formula, system, functional, remark, result
amorphous InZnO_x (In/Zn = 2/1), "O atom (neighbours In at 2.14 Å (which has 5 O), In at 2.19 Å (5 O), In at 2.31 Å (4 O), In at 2.54 Å (6 O); 2.1 Å from the defect) at an O vacancy (charge 0; the missing O was bonded to 3 In; nearest metals In at 1.9 Å, In at 2.0 Å, In at 2.5 Å, Zn at 3.0 Å and Zn at 3.1 Å)", LAK ΔSCF on r2SCAN geometries, not checked against measurements; a learned potential made the glass, O 1s XPS binding energy shift vs. the mean over O atoms in the defect-free film 0.09 eV
β-Si3N4(0001) with 6.0 NH2 and 6.0 NH per nm², "band of the N-H stretch of hydrogen-bonded NH2 bonded to Si (one mode per cell) at the reacting site before the step N-HfCl(NH2)2* + NH3 → N-Hf(NH2)3* + HCl (earlier: HfCl4 binds at N-H and loses Cl as HCl, then NH3 replaces the grafted group's Cl with NH2, releasing HCl (twice)), 1.5 nm² cell", r2SCAN+rVV10, such values missed their lab check in r2SCAN+rVV10, harmonic frequency 3281 cm^-1; harmonic frequency with H replaced by D 2391 cm^-1